Simulation summary

tetragonal CsZn₂As₂(001) surface (I4/mmm)
functional: DFT-r2SCAN
surface energy per unit area: 0.3 J m-2

rhombohedral V₃C₂H(011̄5) surface (R3̄m)
functional: DFT-PBEsol
surface energy per unit area: 1.6 J m-2

ZnAlON (Pmc21), (110) surface
functional: DFT-r2SCAN
surface energy per unit area: 1.8 J m-2

orthorhombic HgSn₆(113) surface (Cmcm)
functional: r2SCAN+rVV10
surface energy per unit area: 0.7 J m-2

orthorhombic Na₆LaSb₃(031) surface (Immm)
functional: DFT-r2SCAN
surface energy per unit area: 0.4 J m-2

cubic ScAu₂Sn(111) surface (Fm3̄m)
functional: DFT-r2SCAN
surface energy per unit area: 0.6 J m-2

orthorhombic Pd₅Al₃(201) surface (Pbam)
functional: DFT-r2SCAN
surface energy per unit area: 1.5 J m-2

rhombohedral LiBeSb(0001) surface (R3m), alternative slab cut
functional: r2SCAN+rVV10
surface energy per unit area: 0.7 J m-2

Ta2Ru4ZnSn (P4/mmm), (100) surface
functional: DFT-r2SCAN
surface energy per unit area: 2.5 J m-2

Ti2SnO6 (C2/m), (201) surface
functional: DFT-r2SCAN
surface energy per unit area: 0.7 J m-2

tetragonal Na₇SrMgPd(001) surface (P4mm)
functional: DFT-r2SCAN
surface energy per unit area: 0.2 J m-2

KAgTa2Si4O14 (P21), (100) surface
functional: DFT-r2SCAN
surface energy per unit area: 1.1 J m-2

orthorhombic W₃MoAl₄B₄(001) surface (Imm2)
functional: DFT-r2SCAN
surface energy per unit area: 2.0 J m-2

orthorhombic LaTmSc₂O₆(001) surface (Pmc2₁)
functional: DFT-r2SCAN
surface energy per unit area: 1.3 J m-2

cubic thallium monotelluride(210) surface (Fm3̄m)
functional: DFT-r2SCAN
surface energy per unit area: 0.2 J m-2

cubic LiAuSb(211) surface (F4̄3m)
functional: DFT-r2SCAN
surface energy per unit area: 0.2 J m-2

monoclinic Rb₆PdGe₄Cl₂₄(110) surface (Cm)
functional: r2SCAN+rVV10
surface energy per unit area: 0.2 J m-2

monoclinic GeIrSe(001) surface (P2₁/c)
functional: r2SCAN+rVV10
surface energy per unit area: 1.3 J m-2

rhombohedral SrLa₂Si₂S₂(101̄4) surface (R3̄m)
functional: DFT-PBEsol
surface energy per unit area: 0.8 J m-2

orthorhombic copper manganese arsenide(111) surface (Pnma)
functional: DFT-r2SCAN
surface energy per unit area: 0.8 J m-2

cubic Rb₂Sn₂O₃(201) surface (I2₁3)
functional: DFT-r2SCAN
surface energy per unit area: 0.5 J m-2

monoclinic BeCdZn₂P₄(100) surface (P2₁)
functional: DFT-r2SCAN
surface energy per unit area: 0.7 J m-2

orthorhombic Cs₂CdGeTe₄(100) surface (Pca2₁)
functional: r2SCAN+rVV10
surface energy per unit area: 0.3 J m-2

WReSi2 (P-6m2), (20-21) surface
functional: DFT-r2SCAN
surface energy per unit area: 2.3 J m-2